{"compound": "dicobalt germanide (Co2Ge)", "system": "(100)-oriented film, about 7 Å thick, with Ir for the outermost Co", "method": "DFT-HSE06", "density of electronic states g(E) within roughly 0.2 eV on either side of the Fermi level [states/eV per atom]": 0.215, "degree of spin polarisation around EF [%]": 17.77, "largest on-site spin moment [Bohr magnetons]": 2.104}
{"compound": "Ta4WC5", "system": "(100)-oriented film, about 14 Å thick ({211} on the underlying cubic axes), with Hf for the outermost Ta", "method": "DFT-r2SCAN", "density of electronic states g(E) within roughly 0.2 eV on either side of the Fermi level [states/eV per atom]": 0.325}
{"compound": "Fe2Co", "space_group": "P-3m1", "system": "(11-20) surface, 7.9 Å film", "method": "DFT-PBEsol", "density of electronic states g(E) within roughly 0.2 eV on either side of the Fermi level [states/eV per atom]": 0.747, "degree of spin polarisation around EF [%]": -47.03, "largest on-site spin moment [Bohr magnetons]": 2.790}
{"compound": "YPdAuIn", "space_group": "F-43m, #216", "system": "(110) surface, 4.8 Å film", "method": "r2SCAN+SOC", "remark": "doubtful", "density of electronic states g(E) within roughly 0.2 eV on either side of the Fermi level [states/eV per atom]": 0.568}
{"compound": "Ba2PdGa2", "system": "(001)-oriented film, about 11 Å thick (on the ordered crystal's own axes), with Al for the outermost Ga", "method": "MVS", "density of electronic states g(E) within roughly 0.2 eV on either side of the Fermi level [states/eV per atom]": 0.765}
{"compound": "Ca4PdAu2Ag", "space_group": "R-3m", "system": "(11-20) surface, 12.6 Å film", "method": "DFT-HSE06", "density of electronic states g(E) within roughly 0.2 eV on either side of the Fermi level [states/eV per atom]": 0.461}
{"compound": "NbCo2Ni", "space_group": "R-3m, #166", "system": "(0001) surface, 6.2 Å film", "method": "DFT-r2SCAN", "density of electronic states g(E) within roughly 0.2 eV on either side of the Fermi level [states/eV per atom]": 0.815, "degree of spin polarisation around EF [%]": -35.16, "largest on-site spin moment [Bohr magnetons]": 1.354}
{"compound": "Sr2Ti2Bi2OF2", "space_group": "I4/mmm, #139", "system": "(100) surface, 8.1 Å film", "method": "r2SCAN+SOC", "density of electronic states g(E) within roughly 0.2 eV on either side of the Fermi level [states/eV per atom]": 0.404}
{"compound": "nickel diselenide (NiSe2)", "space_group": "P-3m1, #164", "method": "LDA (VWN)", "density of electronic states g(E) within roughly 0.2 eV on either side of the Fermi level [states/eV per atom]": 0.482, "mean magnitude of the group velocity on the Fermi surface [10⁵ m/s]": 5.002}
{"compound": "palladium phosphide sulfide (PdPS)", "space_group": "P213, #198", "system": "(001) surface, 5.8 Å film", "method": "DFT-r2SCAN", "density of electronic states g(E) within roughly 0.2 eV on either side of the Fermi level [states/eV per atom]": 0.333}
{"compound": "VMoRu", "space_group": "P4/nmm, #129", "system": "(100) surface, 4.5 Å film", "method": "DFT-r2SCAN", "remark": "doubtful", "density of electronic states g(E) within roughly 0.2 eV on either side of the Fermi level [states/eV per atom]": 0.960, "degree of spin polarisation around EF [%]": 20.32, "largest on-site spin moment [Bohr magnetons]": 1.753}
{"compound": "trisilver tetroxide (Ag3O4)", "system": "(010)-oriented film, about 9 Å thick, with C for the outermost O", "method": "DFT-PBEsol", "density of electronic states g(E) within roughly 0.2 eV on either side of the Fermi level [states/eV per atom]": 0.398}
{"compound": "CaIn2Ir4Sn4", "space_group": "I-42m", "system": "(001) surface, 4.8 Å film", "method": "DFT-HSE06", "density of electronic states g(E) within roughly 0.2 eV on either side of the Fermi level [states/eV per atom]": 0.688}
{"compound": "FeCoPd4", "space_group": "P4/mmm, #123", "system": "(110) surface, 7.6 Å film", "method": "GAM", "density of electronic states g(E) within roughly 0.2 eV on either side of the Fermi level [states/eV per atom]": 1.150, "degree of spin polarisation around EF [%]": -73.48, "largest on-site spin moment [Bohr magnetons]": 3.354}
{"compound": "MgZrPdAg", "space_group": "F-43m, #216", "system": "(110) surface, 4.6 Å film", "method": "r2SCAN+SOC", "density of electronic states g(E) within roughly 0.2 eV on either side of the Fermi level [states/eV per atom]": 0.907}
{"compound": "Ta2WGe3Si3", "space_group": "C2", "system": "(001) surface, 13.2 Å film", "method": "optB88-vdW", "density of electronic states g(E) within roughly 0.2 eV on either side of the Fermi level [states/eV per atom]": 0.529}